Computed values

cerium gallate [R-3c] by DFT (PBEsol) => formation energy -2.65 eV/atom
AlMnNb6 [Pm-3] by PET-OMat-S (machine-learned potential) => formation energy -0.08 eV/atom
Fe2Nb [Fd-3m] by DFT (PBEsol) => formation energy -0.19 eV/atom; vs measured: Fe2Nb (P63/mmc): formation enthalpy -61.505 kJ/mol (298 K)
Y3TiN [Pm-3m] by SevenNet-l3i5 (machine-learned potential) => formation energy -0.58 eV/atom
Sn2HfLa2 [Immm] by r²SCAN+D3(BJ)-ATM => formation energy -0.63 eV/atom
ZrGeO4 [I-4m2] by HSE06 hybrid DFT => formation energy -2.52 eV/atom
InSbSTe2 [Cm] by PET-MAD-S 1.6 (machine-learned potential) => formation energy -0.03 eV/atom
HoNaRbKF6 [P4/nmm] by DFT (PBEsol) => formation energy -3.20 eV/atom
TiTaO4 [P21/c] by r2SCAN meta-GGA => formation energy -3.16 eV/atom
Mo3NbSe6Te2 [Cm] by r²SCAN+D3(BJ) => formation energy -0.67 eV/atom
Sb2CrO2S3 [I4/mmm], spins ferromagnetic by r2SCAN meta-GGA (remark: doubtful: it includes the strain energy of another functional's geometry) => formation energy -0.78 eV/atom
CuCs2BrCl6 [I4/mmm] by HSE06 hybrid DFT => formation energy -1.07 eV/atom